Task: estimate the GGA-PBEsol result for Ga4B3Sb7 (space group R3m).
Answer: C33 151.8 GPa, C44 37.80 GPa, Poisson's ratio (Hill) 0.244, empirical-model Hv 6.140 GPa, longitudinal acoustic velocity (polycrystalline average) 4.545 km s⁻¹ and polycrystalline shear wave velocity 2.644 km s⁻¹

Task: estimate the r²SCAN+D3(BJ) result for TlGaSSe (space group R3m).
Answer: theoretical bandgap 0.4 eV